{"compound": "adsorbed NH2 on the Si0.5Ge0.5(100)-2×1 surface with singly Cl-terminated dimers (one Cl per dimer atom)", "system": "coverage 0.82 per nm², reacted: its N on 1 Ge and 1 Si, inserted into a surface bond, and in the surface 1 Ge-Si bond opened", "method": "rev-vdW-DF2//r²SCAN+rVV10", "remark": "not checked against measurements; electrons probably enter the slab's conduction band, so it's sensitive to the cell and method; one random arrangement of the alloy; other products may be lower", "adsorption energy with surface reaction, referenced to the gas-phase molecule (exothermic negative) [eV]": -2.31}
{"compound": "YRu2Si2", "space_group": "I4/mmm", "method": "r²SCAN + Boltzmann transport", "remark": "this method missed its lab check", "phonon-limited electrical resistivity along a at 295 K [uOhm cm]": 18.5, "electron-phonon resistivity at 295 K along [001] [uOhm cm]": 11.0, "ρ_ph,avg at 295 K (average over directions) [uOhm cm]": 15.1}
{"compound": "anatase TiO2 with 1 Hf for Ti in 8 formula units", "system": "(101) film at 0% biaxial strain, space group P-42m", "method": "DD-PBE0 on r²SCAN+rVV10 geometries", "remark": "not checked against measurements", "calculated electronic band gap [eV]": 3.58}
{"compound": "layered hexagonal (held flat) Al0.75Sc0.25N with Mg on 12.5% of the cation sites and compensating vacancies on 4.17% of the N sites", "system": "stress-free, one quasi-random Al30Sc12Mg6N46 cell", "method": "HSE06 on r²SCAN+rVV10 geometries", "remark": "this method missed its lab check", "calculated electronic band gap (counting any defect levels) [eV]": 1.53}
{"compound": "amorphous oxide of In and Zn in the atomic ratio 1:1", "system": "In atom (neighbours O at 2.10, 2.15, 2.15, 2.16, 2.28 and 2.31 Å; nearest metal Zn at 2.99 Å; 3.07 Å from the defect) at interstitial H (charge 0; as H on metal; nearest metals Zn at 1.7 Å, Zn at 1.8 Å, In at 3.0 Å, In at 3.1 Å and Zn at 3.2 Å)", "method": "r2SCAN meta-GGA", "remark": "a learned potential made the glass; the structure isn't a minimum in HSE06; this method's Ga and In couplings were 30 to 70% too small in two measured radicals; the isotropic part lacks core polarization; this form is never the stable one in HSE06", "isotropic hyperfine constant A_iso of ¹¹⁵In [MHz]": -41.4, "¹¹⁵In HFCC (smallest-magnitude principal component) [MHz]": -40.3, "intermediate-magnitude principal value of the ¹¹⁵In hyperfine tensor [MHz]": -41.6, "principal ¹¹⁵In hyperfine coupling constant of greatest magnitude [MHz]": -42.2}
{"compound": "amorphous InGaZnO4 with a low mass density of 5.53 g cm⁻³", "system": "O atom (of a hydroxyl; neighbours Ga at 1.98 Å (which has 5 O), Zn at 2.04 Å (5 O), Ga at 2.26 Å (5 O); H at 0.967 Å; 0.97 Å from the defect) at interstitial H (charge +1; as a hydroxyl; nearest metals Zn at 2.4 Å, Ga at 2.6 Å, Ga at 2.6 Å, In at 3.1 Å and Zn at 3.2 Å), spectral broadening 1 eV, measured ZnO peak used as the energy calibration standard", "method": "r²SCAN with a full core hole", "remark": "not checked against measurements; a learned potential made the glass", "absolute height of the 1st of 3 peaks in the oxygen K-edge absorption spectrum [Mb]": 1.31, "oxygen K-edge photoabsorption cross section at peak 2 of 3 [Mb]": 0.88, "O K-edge XAS peak height (absolute cross section, 3rd of 3 peaks) [Mb]": 0.39}
{"compound": "one iodine atom incorporated on the aluminum sublattice in the outermost plane of the aluminum-terminated (110) face of Al3Ta", "system": "I does not stay on-site when relaxed", "method": "rev-vdW-DF2", "I height above the topmost atoms of the clean surface [angstrom]": 1.57, "I displacement from the ideal lattice site [angstrom]": 2.09, "nearest I–Al separation [angstrom]": 2.61, "nearest I–Ta separation [angstrom]": 3.10, "net Bader charge of I [e]": -0.65, "maximum atomic displacement d_max in the host [angstrom]": 0.24}
{"compound": "substitutional nitrogen at the O site in the 180° polarization domain wall lying on (010) in Pca2_1 HfO2", "system": "defect of charge -1 at the 4-coordinated O site (0.25, 0.25, 0.25) in paraelectric parent coordinates, one per 53 Å² of wall, tetragonal pattern unreversed, polar layers unshifted, oxygen staying within its cation tetrahedron as the wall advances", "method": "r²SCAN+rVV10", "remark": "not checked against measurements", "E_b of the pristine domain wall (same wall area) [eV]": 0.264}